formula; space group; case; theory; surface energy [J/m2]
CdZn2SeTe2; I-4m2; (100) surface, 6.4 Å film; DFT (r2SCAN); 0.33